| crystal | functional | remark | distance to the nearest Te atom (at its lowest site) [Å] | height above the clean surface's outermost atom (at its lowest site) [Å] | Bader charge (at its lowest site) [e] | magnitude of its Hirshfeld spin moment (at its lowest site) [μB] |
|---|---|---|---|---|---|---|
| single W adatom on monolayer MoTe2 | r2SCAN+rVV10 | the adatom is metastable, as it's lower once it enters or rearranges the surface | 2.70 | 1.67 | 0.29 | 4.08 |